First-principles data

## monoclinic potassium hexabromostannate(IV)
HSE06@PBE results
theoretical band-gap energy: 2.84 eV

## hexagonal perovskite caesium magnesium chloride, [0001] axis strained uniaxially by +1.5%
WC results
me*: 0.38 mₑ